{"compound": "Ni(CH2CHCH2)2 on Ni-terminated δ-Ni2Si(100) (b < a < c setting) with 8.6 SiCl nm⁻² preadsorbed", "system": "simulation cell of 1.05 nm² in the surface plane", "method": "r²SCAN+rVV10//rev-vdW-DF2", "remark": "the same calculation in rev-vdW-DF2 missed its lab check on clean surfaces; the layer has a lower arrangement that the search missed", "adsorption energy (negative if bound) [eV]": -0.53}
{"compound": "CH4 on Si-H- and NH-terminated β-Si3N4(0001) (6.0 and 6.0 per nm², respectively)", "system": "not dissociated, surface concentration 0.67E14 cm-2", "method": "ωB97M-V//r²SCAN+rVV10", "remark": "not checked against measurements", "adsorption energy (negative if bound) [eV]": -0.20}
{"compound": "BCl3 adsorbed on GaN(0001), with three Cl for every four top Ga atoms", "system": "coverage 0.95 per nm², intact", "method": "ωB97M-V//r²SCAN+rVV10", "remark": "not checked against measurements; distant slab atoms move, so it may depend on the cell's size; the slab has an unscreened polarization field", "adsorption energy (negative if bound) [eV]": -0.36}
{"compound": "SiH4 adsorbed on the Mo(321) surface precovered with 7.2 × 10^14 Br atoms/cm²", "system": "simulation cell of 1.11 nm² in the surface plane", "method": "optB88-vdW//rev-vdW-DF2", "remark": "the same calculation in rev-vdW-DF2 missed its lab check on clean surfaces; an adsorbed state may be short-lived; it may split as it lands", "adsorption energy (negative if bound) [eV]": -0.37}